Calculated properties

| formula | space group | functional | result |
|---|---|---|---|
| ZnAl4O7 | C2/c | DFT-r2SCAN | shortest Al–O bond length 1.75 Å; shortest Zn–O bond length 1.98 Å |
| trigonal Rb3NaBe2F8 | #164 | DFT-r2SCAN | shortest Be–F bond length 1.51 Å; shortest Na–F bond length 2.28 Å; shortest Rb–F bond length 2.69 Å |